Computed values

O2 adsorbed on Rh(111) precovered with 1.9 acac per nm², 1.57 nm² cell, acac: acetylacetonate by RPBE//rev-vdW-DF2 (remark: the same calculation in rev-vdW-DF2 missed its lab check on clean surfaces) → adsorption energy (negative if bound) -0.92 eV
CF<sub>2</sub> adsorbed on silicon (100)-(2×1) with one OH and one H on every dimer, the OH groups lined up on the same side of the row, molecular adsorption, coverage 0.85 nm⁻² by HSE06-D3//r2SCAN+rVV10 (remark: not checked against measurements; at best metastable, as a reacted form is lower in r2SCAN+rVV10) → adsorption energy (negative if bound) -0.40 eV
BuSH adsorbed on bare α-MoO3(010), molecular adsorption, coverage 0.77 nm⁻² by RPBE-D3//r2SCAN+rVV10 (remark: not checked against measurements; the gap nearly closes, so it's sensitive to the cell and method) → adsorption energy (negative if bound) -0.42 eV
bis(N,N'-diisopropylacetamidinato)nickel adsorbed on bare Cu(111), coverage 0.67 per nm², intact by r2SCAN+rVV10 (remark: this method missed its lab check) → adsorption energy (negative if bound) -2.23 eV
Hf(NMe2)4 adsorbed on Ru(0001), with a full layer of H in fcc hollows, molecular adsorption, coverage 0.99 nm⁻² by r2SCAN+rVV10 (remark: not checked against measurements; partly dissociated, with a bond stretched by over 18%; a bond of the surface opens) → adsorption energy (negative if bound) -1.61 eV
CH3N(CH3)CH2CHCH2 adsorbed on Al-terminated θ-CuAl2(001) by RPBE//rev-vdW-DF2 (remark: the same calculation in rev-vdW-DF2 missed its lab check) → adsorption energy (negative if bound) -0.76 eV, formation energy (against CH4(g), NH3(g) and H2(g)) 5.41 eV
BH<sub>2</sub>OC(CF<sub>3</sub>)(CHC(CF<sub>3</sub>)(O))/Ir(211) by rev-vdW-DF2 (remark: this method missed its lab check; a bond is so stretched that an adsorbate may be little more than its pieces; some starts fell apart, so it may be short-lived) → adsorption energy (negative if bound) -2.74 eV, formation energy (against BH3(g), H2O(g), CH4(g), HF(g) and H2(g)) 5.44 eV
atomic O adsorbed on β-Si<sub>3</sub>N<sub>4</sub>(10-10) with 4.5 NH<sub>2</sub> and 4.5 NH per nm², adsorbate density 0.76 nm^-2 by ωB97M-V//r2SCAN+rVV10 (remark: not checked against measurements; at best metastable, as a reacted form is lower in r2SCAN+rVV10; a bond of the surface opens) → adsorption energy (negative if bound) -2.82 eV, adsorption energy (against half a free O2 molecule) -0.14 eV
PH<sub>3</sub>/amorphous SiO<sub>2</sub> adsorption system, dried surface with strained, exposed silicon and 1.4 free OH per nm², molecular adsorption, coverage 0.69 nm⁻² by rev-vdW-DF2//r2SCAN+rVV10 (remark: the same calculation in r2SCAN+rVV10 missed its lab check; one small patch, and a learned potential made the glass; the surface is metastable, as it has a lower form) → adsorption energy (negative if bound) -0.61 eV
B<sub>2</sub>H<sub>6</sub> adsorbate on dimerized Si<sub>0.5</sub>Ge<sub>0.5</sub>(100), 2×1 reconstruction, every dimer atom carrying exactly one H, molecular adsorption, coverage 0.82 nm⁻² by RPBE-D3//r2SCAN+rVV10 (remark: not checked against measurements; one random arrangement of the alloy) → adsorption energy (negative if bound) -0.20 eV
SiH<sub>3</sub>OC(CH<sub>3</sub>)(CHC(CH<sub>3</sub>)(O)) on the Co/Si termination of CoSi(100) by optB88-vdW//rev-vdW-DF2 (remark: the same calculation in rev-vdW-DF2 missed its lab check; a lower, chelated state may have been missed) → adsorption energy (negative if bound) -2.84 eV, formation energy (against CH4(g), H2O(g), SiH4(g) and H2(g)) 2.16 eV
ZrBr<sub>4</sub> adsorbed on the hydroxylated (0001) surface of α-Al<sub>2</sub>O<sub>3</sub>, with 15.3 bridging OH groups per nm², molecular adsorption, coverage 0.73 nm⁻² by rev-vdW-DF2//r2SCAN+rVV10 (remark: not checked against measurements) → adsorption energy (negative if bound) -2.47 eV
C<sub>2</sub>H<sub>6</sub> on the Ge(100)-(2×1):H surface, one H on every dimer atom, molecular adsorption, coverage 0.78 nm⁻² by r2SCAN+rVV10 (remark: not checked against measurements) → adsorption energy (negative if bound) -0.19 eV
Ti(CH<sub>3</sub>)Cl<sub>3</sub> on the N/Ti-terminated (100) surface of TiN by optB88-vdW//rev-vdW-DF2 (remark: the same calculation in rev-vdW-DF2 missed its lab check) → adsorption energy (negative if bound) -3.59 eV, formation energy (against Ti(s), CH4(g), HCl(g) and H2(g)) -6.76 eV
GeH4 adsorbed on bare AlN(10-10), coverage 1.08 per nm², intact by r2SCAN+rVV10 (remark: not checked against measurements; at best metastable, as a reacted form is lower in r2SCAN+rVV10) → adsorption energy (negative if bound) -0.57 eV
CHF<sub>3</sub> adsorbed on hydroxylated bixbyite Y<sub>2</sub>O<sub>3</sub>(111) with 3.1 × 10¹⁴ bridging OH per cm², molecular adsorption, coverage 0.52 nm⁻² by ωB97M-V//r2SCAN+rVV10 (remark: not checked against measurements) → adsorption energy (negative if bound) -0.59 eV
HCN adsorbed on N-terminated ε-TaN(10-11) by rev-vdW-DF2 (remark: this method missed its lab check) → adsorption energy (negative if bound) -3.30 eV, formation energy (against CH4(g), NH3(g) and H2(g)) -0.09 eV
AlCl₃ on Pt(111) bearing a (2×2) quarter layer of O at fcc sites, molecular adsorption, coverage 0.94 nm⁻² by rev-vdW-DF2 (remark: not checked against measurements; counts from the monomer, though the vapour can be largely dimers) → adsorption energy (negative if bound) -1.77 eV
CH2CCH2 adsorbed on Ni-terminated δ-Ni2Si(100) (axes b < a < c) by RPBE//rev-vdW-DF2 (remark: the same calculation in rev-vdW-DF2 missed its lab check) → adsorption energy (negative if bound) -0.88 eV, formation energy (against CH4(g) and H2(g)) 3.96 eV
HfI<sub>4</sub> adsorbed on a bare TiSi<sub>2</sub> (C54) (001) slab, molecular adsorption, coverage 0.64 nm⁻² by r2SCAN+rVV10 (remark: not checked against measurements; the thin slab distorts; the surface is metastable, as it has a lower form) → adsorption energy (negative if bound) -4.85 eV
CH3C(O)CHCCH2 adsorbed on Si-terminated IrSi(011) (axes b < a < c) by RPBE//rev-vdW-DF2 (remark: the same calculation in rev-vdW-DF2 missed its lab check) → adsorption energy (negative if bound) -1.54 eV, formation energy (against CH4(g), H2O(g) and H2(g)) 6.22 eV
SiMe2(NMe2)2 adsorbed on fluorinated monoclinic HfO2(001), with 7.6 bridging F per nm², molecular adsorption, coverage 0.95 nm⁻² by r2SCAN+rVV10 (remark: not checked against measurements; one of several forms of this termination; the surface is metastable, as it has a lower form) → adsorption energy (negative if bound) -1.36 eV
W(CO)<sub>6</sub> + clean bixbyite In<sub>2</sub>O<sub>3</sub>(111) system, molecular adsorption, coverage 0.56 nm⁻² by r2SCAN+rVV10 (remark: not checked against measurements; the gap nearly closes, so it's sensitive to the cell and method; a bond of the surface opens) → adsorption energy (negative if bound) -1.14 eV
SiClF3 adsorbed on Si-terminated Mo5Si3(110) by RPBE//rev-vdW-DF2 (remark: the same calculation in rev-vdW-DF2 missed its lab check) → adsorption energy (negative if bound) 0.13 eV, formation energy (against HF(g), SiH4(g), HCl(g) and H2(g)) -4.03 eV
H2O adsorbed on Si-terminated CoSi2(111) precovered with 5.4 SiCl per nm², 1.12 nm² cell by r2SCAN+rVV10//rev-vdW-DF2 (remark: the same calculation in rev-vdW-DF2 missed its lab check on clean surfaces) → adsorption energy (negative if bound) -0.55 eV, change in adsorption energy from the clean surface (positive if weaker) -0.09 eV
Hf(MeCp)2Me(OMe) adsorbed on bare Cu2O(111), coverage 0.81 per nm², intact by RPBE-D3//r2SCAN+rVV10 (remark: not checked against measurements; at best metastable, as a reacted form is lower in r2SCAN+rVV10) → adsorption energy (negative if bound) -2.24 eV
PH3 adsorbed on Al/Ni-terminated NiAl(110) by rev-vdW-DF2 (remark: this method missed its lab check) → adsorption energy (negative if bound) -0.93 eV
TiCl<sub>4</sub> adsorbed on fluorinated anatase TiO<sub>2</sub>(101), with 5.2 terminal F and 5.2 bridging F per nm², molecular adsorption, coverage 0.86 nm⁻² by RPA+rSE@PBEsol//r2SCAN+rVV10 (remark: not checked against measurements) → adsorption energy (negative if bound) -0.42 eV
AlHI<sub>2</sub> on the Al/Co-terminated (110) surface of CoAl by optB88-vdW//rev-vdW-DF2 (remark: the same calculation in rev-vdW-DF2 missed its lab check; an adsorbate has partly split; some starts fell apart, so it may be short-lived) → adsorption energy (negative if bound) -3.26 eV, formation energy (against Al(s), HI(g) and H2(g)) -4.90 eV
MoOCl<sub>3</sub>(ads) on B-precovered Mo(110) with an B areal density of 23.2 × 10^14 cm⁻², 1.12 nm² surface supercell by r2SCAN+rVV10//rev-vdW-DF2 (remark: the same calculation in rev-vdW-DF2 missed its lab check on clean surfaces) → adsorption energy (negative if bound) -3.49 eV
Al(CH<sub>3</sub>)<sub>3</sub> on Al/Sc-terminated Al<sub>3</sub>Sc(111) with 16.4 preadsorbed Al atoms/nm², 1.16 nm² surface supercell by optB88-vdW//rev-vdW-DF2 (remark: the same calculation in rev-vdW-DF2 missed its lab check on clean surfaces; the surface itself rearranges; an adsorbed state may be short-lived) → adsorption energy (negative if bound) -1.23 eV, change in adsorption energy from the clean surface (positive if weaker) -0.13 eV
H<sub>2</sub>O adsorption complex on OH-covered amorphous InGaZnO<sub>4</sub>, with 6.9 OH groups/nm², molecular adsorption, coverage 0.86 nm⁻² by HSE06-D3//r2SCAN+rVV10 (remark: not checked against measurements; one small patch, and a learned potential made the glass; the surface is metastable, as it has a lower form) → adsorption energy (negative if bound) -0.95 eV